Simulation summary

| Formula | Space group | System | measured | Theory | Remark | Result |
|---|---|---|---|---|---|---|
| B2NP(11-20) slab | P3m1, trigonal | 4.3 Å thick layer | - | DFT-PBEsol | - | average nearest-neighbor distance 1.596 Å; film thickness t from the outermost nuclear positions 3.525 Å; shortest interatomic contact 1.435 Å |
| NiRu | P4/mmm | - | - | DFT-PBEsol | - | a-axis length 2.557 Å; c 3.641 Å; density 11.14 g/cc; average nearest-neighbor distance 2.557 Å; shortest interatomic contact 2.557 Å |
| MnBi2Se2Te2 | R-3m | sheet, 2 layers | - | PET-OMat-S+D3(BJ) (machine-learned potential) | - | cleavage energy 0.4 J/m^2 |
| Nb2AsP(010) slab | Imm2, orthorhombic | 8.5 Å thick layer | - | DFT-PBE | - | density of states within about 0.2 eV of the Fermi energy 0.702 states/eV per atom |
| CoSi2 | - | (111) film, about 12 Å thick, with Cu for the outermost Si | - | DFT-PBE | - | average nearest-neighbor distance 2.289 Å; dNN between a substituted site and the rest of the film 2.353 Å |
| AuCo3(111) slab | Pm-3m, cubic | 4.2 Å thick layer | - | DFT-PBE | - | calculated band gap 0.0 eV |
| MoW2N3(010) slab | Cm, monoclinic | 8.6 Å thick layer | - | DFT-PBEsol | doubtful: it includes the strain energy of another functional's geometry | surface energy γ 2.2 J/m^2 |
| Ti2Ba2S5O | I4/mmm, tetragonal | - | - | DFT-r2SCAN | - | heat of formation -2.1 eV/atom |
| α-quartz GeO2(0001) slab | - | 5.8 Å thick layer | - | rigid-ion Morse (force field) | - | surface energy γ 2.3 J/m^2 |
| NbSeTe | Cm, monoclinic | neutral Se antisite on the Te site (site 1 of 3), pure-element reservoirs, 27-atom supercell | - | PBE+D3(BJ) | - | E_form -0.7 eV |
| La8Sn5Pb | I-4 | - | - | MACE-MPA-0 (machine-learned potential) | - | incompressibility 37 GPa |
| Ba2MgInSiGe | Cm | - | - | PET-MAD-S 1.6 (machine-learned potential) | - | incompressibility 39 GPa |
| Cd2BeMg2Te5(11-20) slab | R3m, rhombohedral | 6.8 Å thick layer | - | DFT-PBE | - | ionization potential (IP) 5.5 eV |
| SnLi2N2(10-11) slab | P-3m1, trigonal | 7.6 Å thick layer | - | DFT-PBE | - | average nearest-neighbor distance 2.118 Å; film thickness t from the outermost nuclear positions 6.871 Å; shortest interatomic contact 2.086 Å |
| Cu2O | Pn-3m | (111) surface, 9.8 Å film | - | DFT (LDA) | doubtful: it includes the strain energy of another functional's geometry | surface energy γ 1.1 J/m^2 |
| VF3 | R-3c, rhombohedral | - | - | DFT-PBEsol | - | density of states within about 0.4 eV of the Fermi energy 0.632 states/eV per atom; degree of spin polarisation around EF 100 %; largest on-site spin moment 1.876 Bohr magnetons |
| ZnPS3 | C2/m, monoclinic | free-standing 2D crystal, 1L nanosheet | - | r2SCAN+D3(BJ) | - | cleavage energy 0.3 J/m^2 |
| LaSeBr | Pnma, orthorhombic | - | - | DFT-PBE | - | heat of formation -2.0 eV/atom |
| NbTaN | P31m, trigonal | - | - | DFT-PBEsol | - | cell volume per atom 13 Å³ per atom |
| AlPO4(100) slab | I-4, tetragonal | 10.1 Å thick layer | - | TPSS | - | EA 4.2 eV |
| WZ InP | - | neutral missing P atom, 36 atoms per supercell | - | DFT-PBEsol | - | mean radial shift ⟨Δr⟩ of the defect's first neighbours (negative if inward) -0.254 Å; maximum host-atom displacement Δr_max 0.322 Å |
| 1T-HfSe2 | P-3m1 | sheet, 4 layers | HfSe2 (P-3m1): band gap 1.13 eV (n-type) | DFT-r2SCAN | - | calculated band gap 0.7 eV |
| Nb2W5 | C2/m | (001) surface, 15.7 Å film | - | PET-OMat-S (machine-learned potential) | - | surface energy γ 3.2 J/m^2 |
| GaInScN3 | P3m1, trigonal | - | - | DFT-PBEsol | - | Debye temperature from elastic wave velocities 589.0 K |